1. pristine InP(110), surface P atom (bonded to 3 In, and to Ti of the adsorbate; 0.3 Å below the adsorbate-free surface's top heavy atom) beside the adsorbed product of the step TiCl4 → TiCl3* + Cl*, coverage 0.68 × 10¹⁴ cm⁻²: r²SCAN ΔSCF on r²SCAN+rVV10 geometries (remark: its lab check passed, but had no case like this; the product may have lower forms) P 2p3/2 core ionization energy (relative to the vacuum level of the surface with no adsorbate, calibrated using one experimental peak) 133.67 eV, XPS chemical shift of P 2p3/2 from the substrate component 0.35 eV, initial-state contribution to the P 2p3/2 core-level shift relative to the substrate peak 0.16 eV, P 2p3/2 final-state shift vs. the substrate line 0.19 eV
2. tetragonal WSi2 (tungsten disilicide) (I4/mmm), interstitial palladium diffusion: optB86b-vdW on r²SCAN geometries (remark: not checked against measurements) activation energy for migration within the (001) plane 3.21 eV, upper-bound activation energy for migration in three dimensions 3.64 eV